DFT results

When the band of the Si-O stretch of OH bonded to Si (mixed with the motion of the slab's own bonds; the lower in wavenumber of 2 such; one mode per cell) at the reacting site before the step O-H* + SiCl4 → O-SiCl3* + HCl on amorphous SiO2 with 4.1 OH per nm² (1.5 nm² cell) is calculated with PBEsol (remark: one small patch, and a learned potential made the glass), the ⟨d⟩ of the stretching bonds is 1.646 Å. When the band of the Mo-O stretch of O bonded to two Hf and Mo (one mode per cell) at the reacting site after the step MoO2Cl2 → MoO2Cl* + Cl* on clean monoclinic HfO₂(1̄11) surface (simulation cell of 1.3 nm²) is calculated with rev-vdW-DF2 (remark: the product may have lower forms), the ⟨d⟩ of the stretching bonds is 1.855 Å. When the band of the Mo-Cl stretch of Cl bonded to Mo and Ru (one mode per cell) at the reacting site after the step MoOCl4 → MoOCl3* + Cl* on bare Ru(0001) (1.0 nm² cell) is calculated with PBEsol (remark: the product may have lower forms), the ⟨d⟩ of the stretching bonds is 2.344 Å. We ran rev-vdW-DF2 on the band of the antisymmetric Si-H stretch of SiH2 bonded to Cl and Ge (one mode per cell) at the reacting site after the step SiH2Cl2(g) → SiH2Cl* + Cl* (at two bonded surface atoms (bare Ge and bare Ge)) on H/Si(110) (H-capped everywhere but the reacting site) (simulation cell of 1.3 nm²) (remark: the product may have lower forms) and found that its ⟨d⟩ of the stretching bonds is 1.489 Å. We ran r2SCAN+rVV10 on the band of the Ge-H stretch of GeH bonded to Ge and two Si (mixed with the Ge-H stretch of GeH bonded to two Ge and Si; 2 modes per cell) on Si0.5Ge0.5(100), with OH on each dimer's Si and H on its Ge, on alternate sides of the row (simulation cell of 1.2 nm²) (remark: one random arrangement of the alloy) and found that its ⟨d⟩ of the stretching bonds is 1.544 Å, its bond-projected interatomic force constant in Cartesian coordinates is 14.7 eV/Å² and its contribution of the assigned motion to the band is 77 %. When the band of the symmetric C-H stretch of CH3 bonded to C (3 modes per cell) at the reacting site after the step N-H* + Hf(NEtMe)4 → N-Hf(NEtMe)3* + HNEtMe on AlN(101̄0) with all Al on-top sites singly occupied by NH₂ and all N on-top sites by H (simulation cell of 0.9 nm²) is calculated with rev-vdW-DF2 (remark: the product may have lower forms), the ⟨d⟩ of the stretching bonds is 1.102 Å. We ran rev-vdW-DF2 on the band of the O-H stretch of hydrogen-bonded OH bonded to two Al (the 4th highest in wavenumber of 4 such; one mode per cell) at the reacting site before the step O-H* + O-MoF5* → (O)2MoF4* + HF (earlier: MoF6 binds at O-H and loses F as HF) on (0001)-oriented α-Al₂O₃ with a hydroxylated surface (15.3 bridging OH sites/nm²) (simulation cell of 1.4 nm²) and found that its ⟨d⟩ of the stretching bonds is 0.985 Å. When the band of the symmetric N-H stretch of weakly hydrogen-bonded NH2 bonded to Si (one mode per cell) at the reacting site after the step N-H* + HfCp(NMe2)3 → N-Hf(C5H5)(NMe2)2* + HNMe2 on β-Si₃N₄(0001) with NH₂ and NH coverages of 6.0 and 6.0 nm⁻² (simulation cell of 1.5 nm²) is calculated with PBEsol (remark: the product may have lower forms), the ⟨d⟩ of the stretching bonds is 1.022 Å. When the band of the antisymmetric Si-H stretch of SiH3 bonded to Si (one mode per cell) at the reacting site after the step SiH4(g) → SiH3* + H* (at the two atoms of one dimer (bare Si and bare Si)) on clean Si0.25Ge0.75(001)-2×1 (2.5 nm² cell) is calculated with rev-vdW-DF2 (remark: the product may have lower forms), the ⟨d⟩ of the stretching bonds is 1.497 Å. When the band of the Ti-F stretch of F bonded to Ti (one mode per cell) on fluorinated anatase TiO2(101), with 5.2 terminal F and 5.2 bridging F per nm² (1.2 nm² cell) is calculated with r2SCAN+rVV10, the ⟨d⟩ of the stretching bonds is 1.744 Å. When the band of the Si-C stretch of CH3 bonded to Si (mixed with the rock of CH3 bonded to Si; 2 modes per cell) at the reacting site after the step O-H* + SiMe3(NMe2) → O-SiMe3* + HNMe2 on OH-functionalized 4H-SiC(0001) with one group per top-layer Si atom (simulation cell of 1.0 nm²) is calculated with rev-vdW-DF2 (remark: an idealized termination; the product may have lower forms), the ⟨d⟩ of the stretching bonds is 1.876 Å. When the band of the symmetric Mo-O stretch of O bonded to Mo (one mode per cell) at the reacting site after the step O-H* + MoO2Cl2 → O-MoO2Cl* + HCl on OH/H-terminated Ge(100)-(2×1) (one of each per dimer, all OH on the same side of the dimer row) (simulation cell of 1.3 nm²) is calculated with rev-vdW-DF2 (remark: the product may have lower forms), the ⟨d⟩ of the stretching bonds is 1.704 Å. We ran rev-vdW-DF2 on the band of the antisymmetric Si-C stretch of CH3 bonded to Si (mixed with the rock of CH3 bonded to Si; 2 modes per cell) at the reacting site after the step C-H* + SiMe3(NMe2) → C-SiMe3* + HNMe2 on diamond(111) with each topmost C atom bonded to one H atom (simulation cell of 0.9 nm²) (remark: the product may have lower forms) and found that its ⟨d⟩ of the stretching bonds is 1.910 Å. We ran PBEsol on the band of the O-H stretch of hydrogen-bonded OH bonded to two La (one mode per cell) on hydroxylated hexagonal La₂O₃(0001) surface with 10.0 OH/nm² (simulation cell of 1.2 nm²) (remark: one of several forms of this termination) and found that its ⟨d⟩ of the stretching bonds is 0.985 Å. When the band of the Ge-H stretch of GeH3 bonded to Si (one mode per cell) at the reacting site after the step GeH4(g) → GeH3* + H* (at the two atoms of one dimer (bare Si and bare Si)) on clean Si0.75Ge0.25(001)-2×1 (2.4 nm² cell) is calculated with rev-vdW-DF2 (remark: the product may have lower forms), the ⟨d⟩ of the stretching bonds is 1.542 Å. When the band of the Zn-S stretch of SH bonded to Zn (2 modes per cell) on zinc-blende ZnS(110) slab bearing two intact H₂S, one SH and one H for every three surface Zn atoms (simulation cell of 1.2 nm²) is calculated with PBEsol, the ⟨d⟩ of the stretching bonds is 2.291 Å.